DFT results

orthorhombic Ge$_{8}$SSe$_{6}$Te in Cmmm
functional: DFT-PBEsol
remark: without LO-TO splitting
maximum zone-center phonon frequency (no LO-TO splitting): 183 1/cm